DFT results

DFT (r2SCAN) run on Co2Mn2Zn (space group P41212) finished: formation enthalpy = -0.07 eV/atom
r²SCAN+U run on AgMoO2F4 (space group P1) finished: formation enthalpy = -1.95 eV/atom
hybrid DFT (HSE06) run on Ba2FeO6W double perovskite (space group Fm-3m) finished: formation enthalpy = -2.54 eV/atom
DFT (LDA) run on Se2TlY (space group P63/mmc) finished: formation enthalpy = -1.33 eV/atom
r²SCAN+rVV10 run on BrIZr (space group P21/m) finished: formation enthalpy = -1.25 eV/atom
DFT (r2SCAN) run on ScBeP (space group P63/mmc) finished: formation enthalpy = -1.02 eV/atom
hybrid DFT (HSE06) run on Hg2I2Te (space group Cc) finished: formation enthalpy = -0.37 eV/atom
DFT (r2SCAN) run on Au4FK5O8 (space group P4/m) finished: formation enthalpy = -1.10 eV/atom
DFT (r2SCAN) run on AgNbO6Sr2 (space group P21/c) finished: formation enthalpy = -2.37 eV/atom
r²SCAN+U run on BeCo2O4 (space group Fd-3m) finished: formation enthalpy = -1.73 eV/atom
r²SCAN+rVV10 run on NiTcO3 (space group R3c) finished: formation enthalpy = -1.49 eV/atom
r²SCAN+U run on BiO3Sr (space group R-3) finished: formation enthalpy = -2.06 eV/atom
DFT (r2SCAN) run on KLiN6 (space group I4/mcm) finished: formation enthalpy = -0.16 eV/atom
DFT (r2SCAN) run on NiPI7 (space group P63) finished: formation enthalpy = -0.15 eV/atom
rev-vdW-DF2 run on BrCl4P (space group P-43m) finished: formation enthalpy = -0.63 eV/atom
DFT (r2SCAN) run on CsKRh2Te4 (space group R-3m) finished: formation enthalpy = -0.72 eV/atom